Task: estimate the HSE06 hybrid DFT result for V₅Rh₆Ni (Immm, #71) (-1% uniaxial strain along [100]).
Answer: density of states within about 0.4 eV of the Fermi energy 0.552 states/eV per atom, E(ε) − E(0) 0.864 meV atom⁻¹ and uniaxial tensile stress (negative in compression) -1.827 GPa

Q: What does HSE06 hybrid DFT give for Ca₂TaCo₄Si₃ (P-4m2, #115)?
A: The cell volume per atom is 15.2 A^3/atom.

Task: estimate the DD-PBE0 result for ordered In₀.₅Al₀.₅Cl₃ (C2, #5) (+1.5% uniaxial strain along [100]).
Answer: calculated electronic band gap 6.57 eV

Q: What does r²SCAN+rVV10 give for W₂Mo₂SeTe₇ (P3m1, #156)?
A: The enthalpy of formation is -0.23 eV/atom.

Q: What does EAM (force field) give for Fe₂Co₂Cu₅Au₃ (Cm, #8)?
A: The cell volume per atom is 13.0 A^3/atom.

Q: What does MS-PBEl give for LaNi₂In (P6₃/mmc, #194) (remark: doubtful: it includes the strain energy of another functional's geometry)?
A: The energy relative to the Pmma phase is 64.35 meV atom⁻¹.

Q: What does r2SCAN meta-GGA give for Mg₂CdSn₂S₅ (R3m, #160)?
A: The enthalpy of formation is -0.93 eV/atom.

Task: estimate the r2SCAN meta-GGA result for Li₂C₂N₂SeS (Pm, #6).
Answer: effective mass of electrons 1.40 m₀

Task: estimate the DFT (PBEsol) result for TaAg₅Zn₄ (P4/mmm, #123).
Answer: density of states within about 0.2 eV of the Fermi energy 0.374 states/eV per atom

Task: estimate the TASK result for TlInMnSnI₆ (R3, #146).
Answer: hole eff. mass (directional harmonic avg.) 0.542 m₀ and largest single-site spin moment (m_max) 4.526 μ_B

Q: What does r2SCAN meta-GGA give for CePtSi (P6₃/mmc, #194) (on the lattice of CeNiSi)?
A: The bulk elastic modulus is 188 GPa.

Task: estimate the MACE-MPA-0 (machine-learned potential) result for CaMg₃La₂Ni₄ (C222, #21).
Answer: lowest optical phonon frequency at Γ (imaginary shown as negative) 55.38 cm⁻¹

Q: What does DFT (PBEsol) give for CsMgAlP₂ (C2/m, #12)?
A: The lowest optical phonon frequency at Γ (imaginary shown as negative) is 38.53 cm⁻¹.

Task: estimate the DFT (PBEsol) result for 1T-PdTe₂ (-3% biaxial strain in the (10-10) plane) (remark: doubtful).
Answer: E(ε) − E(0) 12.73 meV atom⁻¹

Q: What does HSE06 hybrid DFT give for CsRbCaFeH₆ (P3m1, #156)?
A: The cell volume per atom is 18.7 A^3/atom.

Q: What does r²SCAN0 give for Pb₄GeTe₅ (R-3m, #166)?
A: The cell volume per atom is 32.8 A^3/atom.